Calculated properties

α-cristobalite SiO2(101) surface with a single-silanol density of 4.9 nm⁻², reaction O-SiH(NMe2)2* + O3 → O-SiH(NMe2)(NMeCH2-OOOH)* (oxidant's insertion; following O-H* + SiH(NMe2)3 → O-SiH(NMe2)2* + HNMe2; the grafted Si is bonded to one O of the surface), surface cell area 1.63 nm² by r²SCAN+rVV10 (remark: not checked against measurements; a higher saddle may lie on the way; one determinant describes ozone poorly; the saddle covers only a later part of the step; the saddle may be that of another motion) => activation barrier (from the start of the path) 0.03 eV, transition-state energy (relative to the separated reactants) -1.46 eV, reverse barrier 0.86 eV, overall barrier (largest rise from any state to a later one) 0.03 eV
H-covered Si(110) with one adatom bound to each topmost Si, etch step (*Si)(*SiH)SiCl2 + HCl(g) → (*SiH)SiCl3 + *SiH (HCl breaking the Si-Si back bond; once the site has reacted with 1 HCl), 1.25 nm² supercell by RPBE//r²SCAN+rVV10 (remark: r2SCAN+rVV10 missed its lab check on barriers) => activation barrier (from the adsorbed state) 1.39 eV, transition-state energy (relative to the separated reactants) 1.42 eV, reverse barrier 3.31 eV